With r2SCAN+U, we obtain for VScSbO6 [C2/c] a Sc-projected mean phonon frequency of 240 cm-1, a V-projected mean phonon frequency of 317 cm-1, a Sb-projected mean phonon frequency of 230 cm-1 and an O-projected mean phonon frequency of 459 cm-1.
Calculations on Ca3SeO10Te2 [P21] with r²SCAN yield a Ca-projected mean phonon frequency of 211 cm-1, a Te-projected mean phonon frequency of 186 cm-1, a Se-projected mean phonon frequency of 332 cm-1 and an O-projected mean phonon frequency of 418 cm-1.
Calculations on FeGeMoO6 [P42nm] with r2SCAN+U yield a Fe-projected mean phonon frequency of 243 cm-1, a Ge-projected mean phonon frequency of 265 cm-1, a Mo-projected mean phonon frequency of 256 cm-1 and an O-projected mean phonon frequency of 476 cm-1.
With r²SCAN, we obtain for RhCr3 [Pm-3n] a Cr-projected mean phonon frequency of 199 cm-1 and a Rh-projected mean phonon frequency of 153 cm-1.